At the rev-vdW-DF2 level, atomic Br adsorbed on Mo/Si-terminated tetragonal MoSi2(110) (remark: this method missed its lab check) shows an adsorption energy, with more negative values meaning stronger binding of -3.31 eV and a reaction energy of formation from gaseous HBr and gaseous H2 of -1.62 eV.
At the LAK on r2SCAN geometries level, an O atom (bonded to 1 Ga and 2 Zn; 1.89 Å from the defect) at an O vacancy (charge +2; the missing O was bonded to 2 Ga and 1 Zn; nearest metals Ga at 1.9 Å, Zn at 1.9 Å, Ga at 2.0 Å, Zn at 3.2 Å and Zn at 3.3 Å) in amorphous InGaZnO4 (cooled at 3 K/ps) (remark: such values missed their lab check; a learned potential made the glass; the sign means little, as η is near 1) shows an oxygen-17 quadrupolar coupling C_Q of 4.47 MHz.